Calculated properties

otherwise H-covered 4H-SiC(0001) with bilayer steps, reaction H(g) + SiH2Cl* → SiH2* + HCl(g) (abstraction by a radical) at a surface C atom at a step's edge, a neighbouring C bears H, 2.62 nm² cell by r²SCAN+rVV10 (remark: not checked against measurements) => adsorption energy before reaction (negative if bound) -0.20 eV, reaction energy (from the separated reactants to the separated products) -0.03 eV, reaction energy (from the separated reactants to the adsorbed products, before desorption) -0.10 eV, desorption energy of the gaseous product 0.08 eV
gas-phase adduct of BBr3 with CH3SH preceding protonolysis to BBr2SCH3 and HBr, spin singlet by PBE0-D3(BJ)//ωB97X-D3(BJ) (remark: not checked against measurements) => enthalpy at 298 K relative to the separated reactants -58.3 kJ/mol
Ge(111), with one H on each top Ge atom, etch step (*Ge)GeF3 → *GeF + GeF2(g) (GeF2 leaving), 1.25 nm² cell by rev-vdW-DF2//r²SCAN+rVV10 (remark: r2SCAN+rVV10 missed its lab check on barriers) => activation barrier 0.88 eV, overall barrier (largest rise from any state to a later one, desorption included) 0.88 eV
clean Si0.75Ge0.25(001)-2×1, band of the antisymmetric As-H stretch of AsH2 bonded to Si (one mode per cell) at the reacting site after the step AsH3(g) → AsH2* + H* (at the two atoms of one dimer (bare Si and bare Si)), simulation cell of 2.4 nm² by DFT-PBEsol (remark: not checked against measurements; the product may have lower forms) => infrared intensity (per cell, field normal to the surface) 2.2 km/mol
sphalerite-type AlN with Ga and Y occupying 16.7% and 16.7% of the cation sublattice, respectively, cell and ions relaxed to zero stress, single Al32Ga8Y8N48 SQS cell by r²SCAN+rVV10 => effective coordination number of N 3.7, mean bond length of N 1.934 Å
SiO2(101) (α-cristobalite, 4.9 single silanols/nm²), reaction Mg-O-H* + ZrCl4 → Mg-O-ZrCl3* + HCl (next cycle's ligand exchange; following O-H* + MgCp2 → O-Mg(C5H5)* + CpH and then O-Mg(C5H5)* + H2O → O-Mg(OH)* + CpH; the grafted Mg is bonded to two O and one OH of the surface), simulation cell of area 1.63 nm² by r²SCAN+rVV10 (remark: the reference surface relaxed to a lower form; the starting fragment isn't quite the equation's; the surface rearranged as it relaxed) => length of the new Zr-O bond in the product 1.85 Å
monoclinic HfO2, Si–W complex (Si_Hf–W_Hf), charge +1, spin 1/2, about C1 symmetry, nucleus: W with 7 O at 1.91 to 2.22 Å, part of the defect and with the most spin by DFT-HSE06 (remark: transition-metal guests' couplings missed their lab check; the orbital term is left out, and may be large; the isotropic part lacks core polarization; in a test radical the isotropic part was over 25% off the all-electron value) => axial ¹⁸³W hyperfine coupling b (A∥ = a + 2b) -35.1 MHz
bare (110) facet of GaP, etch step (*P)2(*PF)GaF → the surface without it + GaF(g) (GaF leaving; once the site has reacted with 1 F2), cell area 1.25 nm² by RPBE//r²SCAN+rVV10 (remark: not checked against measurements; a spin crossing wasn't calculated; a structure isn't fully relaxed; it's only for a move to another site; its electronic state is in doubt; the saddle may be that of another motion) => activation barrier 2.65 eV, reverse barrier (from the adsorbed products) 1.26 eV
atomic I on CO-precovered (3.4 nm⁻²) Co/Si-terminated CoSi(100), A = 1.17 nm² by rev-vdW-DF2 => shortest bond from adsorbate I to surface Co 2.64 Å, shortest bond from adsorbate I to surface Si 2.67 Å
amorphous oxide of Ga and Zn in the atomic ratio 1:2, Ga atom (bonded to 4 O; to 5 O without the defect; 1.90 Å from the defect) at an O vacancy (charge 0; the missing O was bonded to 2 Ga and 2 Zn; nearest metals Ga at 1.5 Å, Zn at 1.5 Å, Ga at 1.9 Å, Zn at 2.9 Å and Ga at 3.5 Å) by LAK on r²SCAN geometries (remark: such values missed their lab check; a learned potential made the glass) => quadrupole coupling C_Q of ⁷¹Ga -13.8 MHz
interstitial H near the interfaces of Hf0.5Zr0.5O2 on an interfacial SiO2 layer on Si(001), interface 2 (first one between SiO2 and Hf0.5Zr0.5O2), 1.7 Å into a-SiO2, bonded to 1 O (charge +1) or 2 Hf (charge -1) by DFT-HSE06 (remark: one site in one model; one charge is only metastable; its depth differs with its charge; this method missed its lab check; includes rebonding) => mass-weighted displacement ΔQ between the charge states (0/-1) 8.8 amu^½ Å
ordered Hf0.5Zr0.5O2 in Pc, no. 7, Sc substitutional on Hf (Sc_Hf), polar orthorhombic phase, Hf and Zr in alternate (001) planes, charge +1, spin 1, about C1 symmetry, nucleus: Hf with 7 O at 2.02 to 2.25 Å, 2.25 Å from the atom with the most spin by PBEsol on HSE06 geometries (remark: a lower, rearranged state exists; the isotropic part lacks core polarization) => isotropic ¹⁷⁷Hf hyperfine coupling a -6.66 MHz, axial ¹⁷⁷Hf hyperfine coupling b (A∥ = a + 2b) 0.22 MHz
bare cubic TaN(100), distorted, surface Ta atom (bonded to 5 N, and to O of the adsorbate; 0.6 Å below the adsorbate-free surface's top heavy atom; one of 3 alike) beside intact adsorbed Si(OEt)4, coverage 0.65 per nm² by r²SCAN ΔSCF on r²SCAN+rVV10 geometries (remark: its lab check passed, but had no case like this; the thin slab distorts; the surface is metastable, as it has a lower form; the slab is probably too thin, so it may be 0.4 eV off) => core-level Ta 4f7/2 binding-energy shift (relative to the substrate's own line) -0.05 eV, initial-state part of the Ta 4f7/2 shift (relative to the substrate's own line) -0.18 eV, final-state (screening) part of the Ta 4f7/2 shift (relative to the substrate's own line) 0.13 eV
gaseous AlMe2(NH2), name: amidodimethylaluminium by G0W0@ωB97X-D3(BJ)//ωB97X-D3(BJ) => binding energy of occupied level 1 (counted from the highest, with levels of like energy grouped) 9.8 eV
amorphous In-Ga oxide (In:Ga = 3:1), O atom (bonded to 4 In; 2.60 Å from the defect) at interstitial H (charge -1; as H on metal; nearest metals In at 1.9 Å, In at 1.9 Å, In at 2.4 Å, In at 3.1 Å and In at 3.2 Å) by HSE06 on r²SCAN geometries (remark: such values missed their lab check; a learned potential made the glass; usually not the lowest form at this charge) => quadrupole coupling C_Q of ¹⁷O -2.46 MHz
Si2H6 adsorbed on Si-terminated CoSi2(111) precovered with 3.4 acac per nm², 1.49 nm² cell, acac: acetylacetonate by rev-vdW-DF2 (remark: the layer has a lower arrangement that the search missed) => longest Si-H bond length within the adsorbate 1.50 Å, Si-Si bond length within the adsorbate 2.35 Å
amorphous multicomponent oxide with In, Ga and Zn cations in a mole ratio of 3:1:1, O atom (bonded to 2 In and 1 Zn; 3.55 Å from the defect) at interstitial H (charge +1; as a hydroxyl; nearest metals Ga at 2.4 Å, Zn at 2.4 Å, Zn at 2.7 Å, In at 3.0 Å and In at 3.2 Å) by HSE06 on r²SCAN geometries (remark: such values missed their lab check; a learned potential made the glass; the sign means little, as η is near 1) => quadrupole coupling C_Q of ¹⁷O 5.01 MHz
amorphous oxide of Ga and Zn in the atomic ratio 5:1, O atom (bonded to 3 Ga; to 2 Ga and 1 Zn without the defect; 2.49 Å from the defect) at an O vacancy holding one H (charge +1; as H on metal; the missing O was bonded to 3 Ga; nearest metals Ga at 1.7 Å, Ga at 2.7 Å, Ga at 2.8 Å, Ga at 3.1 Å and Ga at 3.4 Å) by DFT-r2SCAN (remark: not checked against measurements; a learned potential made the glass; without the cell's charged background, about 0.2 eV higher per unit of positive charge; with the core hole its sign may differ) => initial-state O 1s binding-energy shift (relative to its element's mean in the defect-free film) 0.03 eV, initial-state O 1s binding-energy shift (relative to the same atom without the defect) 0.12 eV
amorphous oxide of In and Ga in the atomic ratio 1:5, O atom (bonded to 1 In and 2 Ga; 2.38 Å from the defect) at an O vacancy with one H 2.9 Å away (charge -1; as H on metal; the missing O was bonded to 4 Ga; the metals nearest to the vacant site are Ga at 1.4 Å, Ga at 1.5 Å, Ga at 2.4 Å, Ga at 3.5 Å and Ga at 3.8 Å) by HSE06 on r²SCAN geometries (remark: such values missed their lab check; a learned potential made the glass; metals trap two of the electrons, and in HSE06 such forms are almost never as stable as charge +1) => quadrupole coupling C_Q of ¹⁷O 5.13 MHz
interstitial Ir atom in organosilicate glass (SiCOH) with one methyl per three Si atoms, charge state q = -1, electron chemical potential at midgap, average over the cells' most stable sites by DFT-r2SCAN (remark: not checked against measurements; the glass is a bond-switching model) => solution energy (against bulk Ir) 4.72 eV, solution energy (against a free Ir atom) -2.38 eV
amorphous oxide of In and Ga in the atomic ratio 2:1, O atom (bonded to 2 In and 1 Ga; 2.59 Å from the defect) at an O vacancy holding one H (charge -1; as H on metal; the missing O was bonded to 1 In and 2 Ga; nearest metals In at 1.7 Å, Ga at 1.9 Å, Ga at 2.4 Å, In at 3.2 Å and Ga at 3.4 Å) by DFT-r2SCAN (remark: such values missed their lab check; a learned potential made the glass; it may ionize in a larger cell; metals trap two of the electrons, and in HSE06 such forms are almost never as stable as charge +1) => quadrupole coupling C_Q of ¹⁷O 5.11 MHz, field-gradient asymmetry η 0.20
C in Fd-3m, Al on C's site next to a vacancy of C, charge 0, spin 1/2, about Cs symmetry, nucleus: C with 4 C at 1.54 to 1.56 Å, 2.46 Å from the atom with the most spin by DFT-HSE06 => isotropic ¹³C hyperfine coupling a 12.8 MHz, axial ¹³C hyperfine coupling b (A∥ = a + 2b) 2.94 MHz, net spin on the atom (in its Voronoi cell) 0.020 electrons, net s spin on the atom (in its PAW sphere) 0.002 electrons, net p spin on the atom (in its PAW sphere) 0.014 electrons
TiN(001)/m-HfO2(010)/TiN(001) (+7.5 O/nm²), O atom (bonded to 1 Ti at 1.98 Å and 2 Hf at 2.12 Å; 2.4 Å from the defect's centre; 1.9 Å into the monoclinic HfO2(010) from the electrode's outer plane) at an O vacancy (4.1 Å into the monoclinic HfO2(010) from the electrode's outer plane) in a stack by PBEsol ΔSCF on r²SCAN geometries (remark: atoms' shifts narrowly missed their lab check; one small model of the interface; includes a wider rearrangement of the stack; atoms move off their sites; the defect has rebonded away from its first site; a lower structure may be missing; the oxide's binding energies are probably too high) => core-level O 1s binding energy (from the Fermi level, calibrated to one measured line) 530.50 eV
diffusion of the interstitial H along the coincidence interface of RhAl(110) with O-terminated α-quartz SiO2(0001), matched at 10:6 surface cells, rotated by 0°, SiO2 strained by 0.9% and -1.1% by DFT-r2SCAN (remark: this method missed its lab check; an idealized interface; metastable, as the host can rebuild around the defect) => segregation energy from the same defect in bulk RhAl (negative if bound) -2.06 eV
tetragonal rutile SnO2, Cu substitutional on Sn (Cu_Sn), net charge: -1, number of unpaired electrons: 2 by HSE06 (partly with r²SCAN force constants) + T-matrix (remark: not checked against measurements; the defect's scattering is probably a little low; a charged defect's resonance can depend on the cell's size; leaves out scattering by the defect's spin or reorientation) => lowest resonant phonon-scattering frequency (sharp or broad, from the scattering phase shifts) 4.5 THz
reaction of Rh(CH3O)F5 with CH3OH to form Rh(CH3O)2F4 and HF in the gas phase by r²SCAN-D4//ωB97X-D3(BJ) (remark: the same calculation in ωB97M-V missed its lab check on transition metals' reaction enthalpies; spin-contaminated; a ground state's spin is unsure) => reaction enthalpy at 298 K -119.8 kJ/mol
cubic Y2O3 in Ia-3, N on O's site next to a vacancy of Y, charge +2, C1 symmetry, local vibrational mode: the highest of 3 by HSE06 at r²SCAN's lattice (remark: its lab check passed, but had no case like this) => harmonic wavenumber 1413 cm-1
short-circuited Ru(0001)/Pca2_1-ZrO2(001)/Ru(0001) heterostructure, 8 cation planes thick, hcp Ru strained to fit the film, abrupt single-domain model, polarization counted from cubic fluorite, polarized from bottom to top, with one O moved from the film's outermost layer into the electrode at the bottom interface, one per 80 Å², neutral cell, planes counted from the interface that the polarization points away from by r²SCAN+rVV10 (remark: not checked against measurements; the electrode is strained by up to 5.5%) => out-of-plane polar cation-anion offset in cation plane 2 0.31 Å, out-of-plane polar cation-anion offset in cation plane 3 0.32 Å, out-of-plane polar cation-anion offset in cation plane 4 0.32 Å, out-of-plane polar cation-anion offset in cation plane 5 0.33 Å, out-of-plane polar cation-anion offset in cation plane 6 0.33 Å, out-of-plane polar cation-anion offset in cation plane 7 0.35 Å
H2PO4⁻-mediated hydrolysis of the Si–O linkage in the SiO2 model compound Si(OSiH3)3-OH under aqueous conditions, explicit solvation by 3 further H2O, 1 mol dm⁻³ etchant, by an associative mechanism by ωB97M-V/SMD//B3LYP-D4 (remark: this method missed its lab check) => electronic energy of the reactant complex relative to the separated reactants -43.0 kJ/mol, electronic energy of the first transition state relative to the separated reactants (Si-O forms) -17.7 kJ/mol, electronic energy of the first intermediate relative to the separated reactants (adduct) -25.9 kJ/mol, electronic energy of the second transition state relative to the separated reactants (H transfer) -12.1 kJ/mol, electronic energy of the second intermediate relative to the separated reactants (adduct) -14.0 kJ/mol, electronic energy of the third transition state relative to the separated reactants (H transfer) -5.8 kJ/mol
amorphous multicomponent oxide with In, Ga and Zn cations in a mole ratio of 2:1:3, O atom (bonded to 1 Ga and 2 Zn; to 1 In and 3 Zn without the defect; 2.83 Å from the defect) at interstitial H (charge -1; as H on metal; nearest metals Zn at 1.7 Å, Zn at 1.7 Å, Zn at 2.6 Å, Zn at 2.7 Å and Zn at 3.0 Å) by DFT-r2SCAN (remark: such values missed their lab check; a learned potential made the glass; usually not the lowest form at this charge; includes a lasting rearrangement of the glass) => quadrupole coupling C_Q of ¹⁷O 2.86 MHz, field-gradient asymmetry η 0.68
the gas-phase abstraction GeH4 + Br → GeH3 + HBr by PW6B95-D3(BJ)//ωB97X-D3(BJ) => reaction enthalpy at 298 K -6.7 kJ/mol
ordered PbZr0.5Ti0.5O3 in R3m, no. 160, Ag substitutional on Pb (Ag_Pb), Wyckoff 3a site, 9-fold coordinated by O, mean neighbour distance 2.77 Å by DFT-r2SCAN => Bader charge of the Ag atom (defect charge +1) 1.11 e, Bader charge of the Ag atom (defect charge -1) 0.67 e